Computed values

Pb8S7Se in Fmm2, no. 42 / PET-OMAD-S (machine-learned potential) (remark: doubtful: it includes the strain energy of another functional's geometry) / formation energy per atom -0.50 eV atom⁻¹